Computed values

compound, space group, method, result
Hg2MnPt3Se6, P-3m1, r2SCAN, energy of formation -0.49 eV per atom
BaCuSF (barium copper sulfide fluoride), P4/nmm, AFQMC on cohesion (against r2SCAN), correction by AFQMC to the cohesive energy -0.11 eV per atom